tetragonal Nb5Ni4P4 (I4/m, #87) by r2SCAN+rVV10 => largest plasma energy ħω_p along any direction 2.60 eV, plasma frequency anisotropy (ωp,max − ωp,min) 0.28 eV